DFT results

Task: estimate the mBEEF result for trigonal Pb₂SnSSe₂ (P3̄m1, trigonal) (remark: doubtful).
Answer: hole conductivity effective mass (directional harmonic mean) 0.108 m_0

Task: estimate the rVV10 result for triclinic C₄H₄GaI₃N₂ (P1̄, triclinic) (-1.2% biaxial strain in the (010) plane) (remark: doubtful).
Answer: hole conductivity effective mass (directional harmonic mean) 1.570 m_0

Task: estimate the vdW-DF3-opt2 result for C14H10B2Cl4O4 (P-1) (remark: doubtful).
Answer: hole conductivity effective mass (directional harmonic mean) 3.381 m_0

Q: What does r²SCAN+D3(BJ) give for oxammite (C₂H₁₀N₂O₅) (at 8 GPa) (remark: doubtful)?
A: The hole conductivity effective mass (directional harmonic mean) is 2.511 m_0.

Q: What does DFT-LDA give for monoclinic ordered Sn₀.₂₅Ge₀.₇₅Se₀.₇₅Te₀.₂₅ (Pm, monoclinic) (+1.2% biaxial strain in the (001) plane)?
A: The hole conductivity effective mass (directional harmonic mean) is 0.416 m_0.

Task: estimate the HSE06+D3 result for CO2 (P42/mnm) (at 8 GPa) (remark: doubtful).
Answer: hole conductivity effective mass (directional harmonic mean) 1.776 m_0

Q: What does GGA-PBEsol give for tetragonal Sr₂GaO₃Br (P4/nmm, tetragonal) (at 9 GPa)?
A: The hole conductivity effective mass (directional harmonic mean) is 1.452 m_0.

Q: What does r²SCAN give for rhombohedral Ag₆AsPO₈ (R3, rhombohedral) (-4.5% biaxial strain in the (10-10) plane) (remark: doubtful: the cells may differ in a second way, such as a distortion that only some of them made, so their differences needn't come from the stated change)?
A: The hole conductivity effective mass (directional harmonic mean) is 3.316 m_0.

Task: estimate the OFR2 result for trigonal CaPb₂S₃ (P3̄m1, trigonal).
Answer: hole conductivity effective mass (directional harmonic mean) 0.262 m_0

Q: What does r²SCAN give for tetragonal ordered K₀.₂₅Rb₀.₇₅LiTe (I4mm, tetragonal) (-0.5% biaxial strain in the (001) plane) (remark: doubtful)?
A: The hole conductivity effective mass (directional harmonic mean) is 0.844 m_0.

Task: estimate the r²SCAN result for monoclinic Ag₃InP₂O₈ (C2/m, monoclinic) (-1.5% biaxial strain in the (001) plane) (remark: doubtful).
Answer: hole conductivity effective mass (directional harmonic mean) 3.593 m_0

Q: What does r²SCAN+D3(BJ) give for orthorhombic Sb₂Te₃ (Fmm2, orthorhombic) (remark: doubtful: the gap is so narrow that the bands may be inverted)?
A: The hole conductivity effective mass (directional harmonic mean) is 0.163 m_0.
In the lab, Sb2Te3 (trigonal, R-3m) shows a hole mass of 0.34 m_e (density-of-states).

Task: estimate the TM result for cubic RbBaHgBi (F4̄3m, cubic).
Answer: hole conductivity effective mass (directional harmonic mean) 0.365 m_0

Task: estimate the r²SCAN result for rhombohedral Cs₃Rb₂AuBiSb (R3m, rhombohedral) (remark: doubtful).
Answer: hole conductivity effective mass (directional harmonic mean) 1.027 m_0

Q: What does r²SCAN give for monoclinic TaNbO₅ (Pm, monoclinic) (+0.8% biaxial strain in the (001) plane) (remark: doubtful)?
A: The hole conductivity effective mass (directional harmonic mean) is 2.147 m_0.

Q: What does r²SCAN+D3(BJ) give for triclinic C₁₈H₁₆Cl₂N₄O₂Te₂ (P1̄, triclinic)?
A: The hole conductivity effective mass (directional harmonic mean) is 2.203 m_0.